- titanium trialuminide (I4/mmm), vacancy-mediated Cd diffusion, on the Al sublattice, in a pair with one Al vacancy: r2SCAN meta-GGA (remark: not checked against measurements; an upper bound; activation energies built on it missed their lab check) migration energy in the (001) plane 1.08 eV, upper limit on the migration energy for diffusion in all three dimensions 1.61 eV, highest transition-state energy among the impurity hops, referenced to the ground-state impurity–vacancy complex 0.91 eV
- hydroxylated (0001) surface of α-Al$_{2}$O$_{3}$ at a bridging OH coverage of 15.3 nm⁻², band of the O-H stretch of weakly hydrogen-bonded OH bonded to two Al (the highest in wavenumber of 3 such; 2 modes per cell) at the reacting site after the step Ru(dmbd)(CO)3 → Ru(dmbd)(CO)2* + CO (dmbd = 2,3-dimethylbutadiene), 1.4 nm² surface cell: r2SCAN+rVV10 (remark: such values missed their lab check in r2SCAN+rVV10; the product may have lower forms) intensity-weighted ⟨ν̃_harm⟩ 3861 cm^-1, harmonic wavenumber after deuteration (H → D) 2810 cm^-1
- α-cristobalite SiO$_{2}$(101) surface with 4.9 single silanols/nm², etch step (*O)3Si(SH) + HF(g) → (*O)2SiF(SH) + *OH (HF breaking the Si-O back bond), cell area 1.63 nm²: rev-vdW-DF2//r2SCAN+rVV10 (remark: r2SCAN+rVV10 missed its lab check on barriers) reverse activation barrier 0.16 eV
- Zr substituting for Ni at the Σ5 (310)[001] symmetric tilt grain boundary in CsCl-type NiAl, 0 K tensile test normal to the GB at fixed cross section, one Zr solute per 0.52 nm² of GB, bicrystal model with 112 sites, 5.7 Å smallest width and 13 Å GB spacing, elongation relative to the clean bicrystal, tension positive: RPBE (remark: not fully relaxed) normal stress σ$_{n}$ (ε = 17.25%) 10.9 GPa, normal stress σ$_{n}$ (ε = 18%) 10.8 GPa, normal stress σ$_{n}$ (ε = 21%) 10.8 GPa, normal stress σ$_{n}$ (ε = 24%) 10.4 GPa
- initially bare Mo(110), then modified (added H: 28.6 per nm²), recoil ejection of MoH2 from the surface, kick along the outward normal to the group MoH2 as a whole, which has 6 Mo-Mo and 5 Mo-H bonds to the surface and whose Mo lies 1.59 Å below the highest atom, 0.84 nm² cell at 0 K, one trajectory after a recoil of 6.639 eV, the departing fragment being the kicked atoms with any ligands that hung on them, less any that have broken away: r2SCAN molecular dynamics kinetic energy of the leaving fragment in the normal direction, t = 16.19 fs 5.59 eV, kinetic energy of the leaving fragment in the normal direction, t = 31.59 fs 4.30 eV, kinetic energy of the leaving fragment in the normal direction, t = 49.19 fs 2.86 eV, kinetic energy of the leaving fragment in the normal direction, t = 73.39 fs 1.72 eV, kinetic energy of the leaving fragment in the normal direction, t = 104.42 fs 0.95 eV, kinetic energy of the leaving fragment in the normal direction, t = 145.54 fs 0.64 eV
- GaN:Li,Zr (8.33 and 16.7 cat%, respectively), layered hexagonal structure with the layers fixed flat, zero pressure, one Ga$_{36}$Zr$_{8}$Li$_{4}$N$_{48}$ SQS: r2SCAN+rVV10 (remark: not checked against measurements) energy relative to the wurtzite phase 261.3 meV per formula unit
- O-site N in amorphous Ga-Zn mixed oxide ([Ga]:[Zn] = 1:2), at an O site with original bond lengths of 1.86 and 1.88 Å (Ga–O) and 1.96 Å (Zn–O): DD-PBE0 (remark: a learned potential made the glass; not checked against measurements, and a related check on crystals missed; a single hole may be bound too weakly; one site in one model) correlation energy U 0.49 eV
- one adsorbed zinc atom on a dimerized Ge(100)-(2×1) surface whose dimer atoms each carry a single hydrogen atom: r2SCAN+rVV10 (remark: this method missed its lab check on metal adatoms) E$_{b}$ of the adatom relative to the free atom (negative = bound) -0.300 eV
- CNTi$_{2}$ (I4$_{1}$/amd), interstitial Zn diffusion, ordered alloy: r2SCAN meta-GGA net atomic charge of Zn from Bader analysis, lowest-energy state 0.66 e, magnetic moment of Zn in the lowest-energy state 0 μB, relaxation volume Ω$_{rel}$ of the lowest-energy state 19.3 Å3, closest Zn-N contact in the lowest-energy structure 1.92 Å, closest Zn-C contact in the lowest-energy structure 1.94 Å, closest Zn-Ti contact in the lowest-energy structure 2.22 Å
- gas-phase formation of V(NH$_{2}$NH)Cl$_{3}$ and HCl from VCl$_{4}$ and N$_{2}$H$_{4}$ by protonolysis: transition-state theory with Eckart tunneling on CCSD(T)//ωB97X-D3(BJ) (remark: the same calculation in ωB97M-V missed its lab check on rates; overstated, as the saddle lies below the reactants; its basis overbinds saddles with such heavy atoms, so the barrier is probably too low) log₁₀[k$_{∞}$(100 °C)/(cm³ molec⁻¹ s⁻¹)] -11.8, log₁₀[k$_{∞}$(200 °C)/(cm³ molec⁻¹ s⁻¹)] -12.3, log₁₀[k$_{∞}$(300 °C)/(cm³ molec⁻¹ s⁻¹)] -12.6, log₁₀[k$_{∞}$(400 °C)/(cm³ molec⁻¹ s⁻¹)] -12.9
- hafnium(IV) carbide (Fm-3m), interstitial Nb atom: r2SCAN meta-GGA (remark: not checked against measurements) E$_{sol}$(Nb) vs. bulk Nb 9.65 eV
- amorphous In-Ga-Zn oxide (In:Ga:Zn = 3:1:1), In atom (bonded to 4 O; 3.36 Å from the defect) at an O vacancy holding one H (charge +1; as H on metal; the missing O was bonded to 2 In and 2 Zn; nearest metals Zn at 1.7 Å, Zn at 1.8 Å, In at 2.5 Å, In at 2.7 Å and Zn at 3.6 Å): r2SCAN meta-GGA (remark: not checked against measurements; a learned potential made the glass; without the cell's charged background, about 0.2 eV higher per unit of positive charge; with the core hole its sign may differ) ΔE$_{B}$(In 1s, initial state) with respect to the pristine-film In average 0.05 eV, In 1s binding energy shift in the initial-state approximation, relative to the same atom without the defect 0.01 eV
- non-crystalline In-Zn oxide of metal composition In:Zn = 1:3, Zn atom (bonded to 4 O at 1.96 to 2.08 Å) (the lower in coupling of 2 such), quenched structure 5, no defects: LAK on r2SCAN geometries (remark: such values missed their lab check; a learned potential made the glass) C_Q (e²qQ/h) of ⁶⁷Zn 18.3 MHz
- In$_{2}$O$_{3}$ in the amorphous state, O atom (bonded to 3 In; 3.14 Å from the defect) at an O vacancy holding one H (charge +1; as H on metal; the missing O was bonded to 4 In; nearest metals In at 2.0 Å, In at 2.3 Å, In at 2.4 Å, In at 2.8 Å and In at 4.0 Å): LAK on r2SCAN geometries (remark: such values missed their lab check; a learned potential made the glass) oxygen-17 quadrupolar coupling C_Q 5.11 MHz
- non-crystalline In-Ga oxide of metal composition In:Ga = 1:2, O atom (bonded to 1 In and 2 Ga; 3.55 Å from the defect) at interstitial H (charge +1; as a hydroxyl; nearest metals Ga at 2.4 Å, In at 2.8 Å, Ga at 2.8 Å, In at 3.0 Å and Ga at 3.1 Å): r2SCAN meta-GGA (remark: not checked against measurements; a learned potential made the glass; without the cell's charged background, about 0.2 eV higher per unit of positive charge; with the core hole its sign may differ) ΔE$_{B}$(O 1s, initial state) with respect to the pristine-film O average -0.06 eV, O 1s binding energy shift in the initial-state approximation, relative to the same atom without the defect 0.00 eV
- a free-standing (0001) film of 6 cation layers cut from wurtzite (P63mc) GaN, 2×2 cell, with 1 × (NH2⁻ added on the positive face and H⁺ added on the negative face) per 35 Å² cell: r2SCAN+rVV10 (remark: not checked against measurements; without spin, though a triplet is lower in r2SCAN+rVV10; it may have no barrier to the lower form; only metastable) avg. cation Bader charge, cation layer no. 1 from positive polar face 1.40 e, avg. cation Bader charge, cation layer no. 2 from positive polar face 1.61 e, avg. cation Bader charge, cation layer no. 3 from positive polar face 1.63 e, avg. cation Bader charge, cation layer no. 4 from positive polar face 1.63 e, avg. cation Bader charge, cation layer no. 5 from positive polar face 1.63 e, avg. cation Bader charge, cation layer no. 6 from positive polar face 1.65 e
- OsAl (Pm-3m), V on Os's site: optB86b-vdW on r2SCAN geometries (remark: not checked against measurements) solution energy of V relative to bulk V and bulk Os 0.42 eV
- gaseous In(NMe2)2, name: bis(dimethylamido)indium: binary-encounter-Bethe (BEB) theory on G0W0 levels//ωB97X-D3(BJ) (remark: not checked against measurements) k$_{ion}$ (Maxwellian electrons, k$_{BT}$ = 2 eV) 1.3e-15 m³/s, k$_{ion}$ (Maxwellian electrons, k$_{BT}$ = 3 eV) 7.3e-15 m³/s, k$_{ion}$ (Maxwellian electrons, k$_{BT}$ = 5 eV) 3.8e-14 m³/s, k$_{ion}$ (Maxwellian electrons, k$_{BT}$ = 10 eV) 1.7e-13 m³/s
- Mo substituting for Ni at the coincidence interface of NiAl(110) with Ru(0001), one solute atom per 0.93 nm², matched at 8:15 surface cells, rotated by 30°, Ru strained by -0.2% and -2.2%: r2SCAN meta-GGA (remark: not checked against measurements; an idealized interface, with no sites tried inside the Ru; the conductor would break within itself first) energy to move a solute from a substitutional site in bulk NiAl to the NiAl fracture surface (negative if bound) -0.12 eV
- acid dissociation [Sr(C$_{5}$H$_{7}$O$_{2}$)(H$_{2}$O)$_{6}$]⁺ ⇌ [Sr(C$_{5}$H$_{7}$O$_{2}$)(OH)(H$_{2}$O)$_{5}$] + H⁺ in water, ligand, in any protonation state: acetylacetonate: ωB97M-V/SMD//B3LYP-D4 with 12 explicit outer waters (remark: this method missed its lab check; the method's mean absolute error on like measurements is 1.6 log units) pKa value at 25 °C 14.5, standard reaction Gibbs energy at 25 °C 82.7 kJ mol⁻¹
- GeSe$_{2}$ in the amorphous state, one CH4 molecule, bottleneck geometry for a single cell: centre to nearest atom of the empty glass 2.25 Å, shortest guest–glass separation H···Se 2.77 Å: transition-state theory on r2SCAN+rVV10 (remark: not checked against measurements; a learned potential made the glass; uncertain by an order of magnitude or more; a real film may be far more permeable) base-10 logarithm of the gas permeability of that cell in mol/(m·s·Pa) at 25 °C in the dilute limit -27.7, base-10 logarithm of the gas permeability of that cell in mol/(m·s·Pa) at 200 °C in the dilute limit -22.8, base-10 logarithm of the gas permeability of that cell in mol/(m·s·Pa) at 400 °C in the dilute limit -20.3
- amorphous HfO$_{2}$ surface at a coverage of 6.7 F atoms per nm², surface O atom (bonded to 3 Hf, and to Al of the adsorbate; 3.1 Å below the adsorbate-free surface's top heavy atom) beside intact adsorbed AlMe3, surface coverage 0.84 nm⁻²: PBEsol ΔSCF on r2SCAN+rVV10 geometries (remark: its lab check passed, but had no case like this; one small patch, and a learned potential made the glass; the surface is metastable, as it has a lower form) O 1s core ionization energy (relative to the vacuum level of the surface with no adsorbate, calibrated using one experimental peak) 536.62 eV, binding energy offset of the oxygen 1s photoemission peak from the substrate's own peak 0.84 eV
- reaction Ru(CH2CHCH2)2(cod)* + O* → Ru(CH2CHCH2)(cod)* + CH2CHCH2O* on Ru(0001) precovered with 7.5 O per nm², 1.59 nm² cell, cod: 1,5-cyclooctadiene: harmonic transition-state theory on r2SCAN+rVV10//rev-vdW-DF2 (remark: the same calculation in rev-vdW-DF2 missed its lab check on clean surfaces' barriers; the barrier may be too high, as the path starts above the reactants' lowest state; only an estimate, as no saddle converged; may be too fast, as any rise to the separated fragments isn't counted) log10 of the forward rate constant in s⁻¹ at 200 °C, per site at unit coverages -6.1, log10 of the forward rate constant in s⁻¹ at 300 °C, per site at unit coverages -2.7, log10 of the forward rate constant in s⁻¹ at 400 °C, per site at unit coverages -0.4
- niobium trialuminide (I4/mmm), vacancy-mediated Fe diffusion, Al-site species + V_Al pair, chemical-potential range cut off by elemental precipitation or spontaneous vacancies, stability against other compounds not imposed: optB86b-vdW on r2SCAN geometries (remark: the same calculation in r2SCAN missed its lab check; diffusion in real samples may be far faster) diffusion activation energy at the equilibrium vacancy concentration under Nb-rich conditions 2.71 eV, diffusion activation energy at the equilibrium vacancy concentration under Al-rich conditions 3.27 eV